First-principles data

At the rev-vdW-DF2 level, the surface reaction chain-C6(ads) → CCCC(ads) + C2(ads) on Ru(0001) (chain-C6: a chain of bare carbon atoms) (remark: this method missed its lab check) shows a barrier height from the adsorbed reactant to the transition state of 1.32 eV.